Calculated properties

AgZrIO6 [P312] was studied in HSE06+D3, where its calculated energy gap equals 2.20 eV.
La2FeSb4 [P-4m2] was studied in DFT (r2SCAN), where its formation energy equals -0.83 eV/atom.
Within r²SCAN+rVV10, zinc phosphorus triselenide [P-1] is found to have a calculated band gap of the free-standing monolayer of 2.47 eV.
lithium tetrafluoroborate [Pmn2_1] was studied in PBE0, where its calculated energy gap equals 12.03 eV.